## monoclinic Mg2SiAl2 (No. 10)
WC results
density of states within about 0.4 eV of the Fermi level: 0.391 states/eV per atom

## tetragonal LaYMgGa (No. 99)
hybrid DFT (HSE06) results
density of states within about 0.4 eV of the Fermi level: 0.544 states/eV per atom